DFT results

| crystal | system | method | calculated direct band gap [eV] |
|---|---|---|---|
| Mo₃WO₁₂ | two-dimensional structure, isotropic in-plane strain of +1% | LDA | 2.568 |